Computed values

PBE+U gives rhombohedral CaCr2B2O7 (space group R-3c) an enthalpy of formation of -2.6 eV per atom. PET-OMat-S (machine-learned potential) predicts that hexagonal HfZrN2 (space group P-6m2) (remark: without LO-TO splitting) has a highest-frequency Γ mode without LO–TO splitting of 625 1/cm.